Simulation summary

Q: What does hybrid DFT (HSE06) give for Ti5Ir (P4/mmm)?
A: The compression modulus is 147 GPa.

Task: estimate the hybrid DFT (HSE06) result for In2Ga2S5Se (C2).
Answer: calculated band gap 0.98 eV

Task: estimate the DFT-PBEsol result for LaInO3 (Imma) (remark: without LO-TO splitting).
Answer: highest Γ-point phonon frequency 625 cm^-1

Task: estimate the DFT (r2SCAN) result for NiB4 (R-3m) (+2% isotropic strain within the (0001) plane).
Answer: a-axis lattice constant 2.961 angstrom, cell parameter along the c axis 14.78 angstrom, density 4.524 g/cm3, ⟨d_NN⟩ 1.752 angstrom, shortest B nearest-neighbour distance 1.681 angstrom and maximum distance from B to its first-shell neighbors 2.096 angstrom